Cu(111) (clean surface), O atom (bonded to C and Si, and to Cu of the surface; one of 2 alike) of intact adsorbed SiMe2(OMe)2, surface coverage 1.14 nm⁻²
functional: r²SCAN ΔSCF on r²SCAN+rVV10 geometries
remark: not checked against measurements; the hole is probably overscreened in this small cell
core-level O 1s binding-energy shift (relative to O bonded to C and Si in gaseous SiMe2(OMe)2, after adding the adsorbate-free surface's work function): -0.01 eV
final-state (screening) part of the O 1s shift (relative to O bonded to C and Si in gaseous SiMe2(OMe)2, after adding the adsorbate-free surface's work function): -2.24 eV